First-principles data

PdSi (palladium monosilicide) (P4/nmm); r2SCAN; bulk modulus: 165 GPa
LiAs (lithium monoarsenide) (P2$_{1}$/c); r2SCAN; bulk modulus: 34 GPa
HoReB4 (Pbam); r2SCAN; bulk modulus: 244 GPa
Ba-Rh-In compound Ba$_{4}$Rh$_{2}$In$_{3}$ (C2/m); r2SCAN; bulk modulus: 29 GPa
strontium bismuth oxide (Sr$_{4}$Bi$_{2}$O) (I4/mmm); r2SCAN+rVV10; bulk modulus: 43 GPa
Zr-Pd-Sn compound Zr$_{2}$Pd$_{2}$Sn (P4/mbm); r2SCAN; bulk modulus: 143 GPa
Ba3VO6 (Cmc21); r2SCAN; bulk modulus: 51 GPa
Ti5Mn4Pt (P4/mmm); r2SCAN; bulk modulus: 127 GPa
La-Y-Ga compound La$_{2}$YGa$_{4}$ (Immm); r2SCAN; bulk modulus: 57 GPa
C$_{6}$H$_{4}$CaN$_{2}$O$_{5}$ (P2$_{1}$/c); r2SCAN+rVV10; bulk modulus: 30 GPa
indium chromium fluoride (InCrF$_{3}$) (P$\bar{1}$); r2SCAN+U+rVV10; bulk modulus: 25 GPa
iron cobalt indium nitride (Fe$_{2}$CoInN) (P4/mmm); r2SCAN; bulk modulus: 185 GPa